r2SCAN+rVV10 gives the (001) surface of tetragonal BaO2 (space group I4/mmm) a valence band maximum below the vacuum level of 4.6 eV.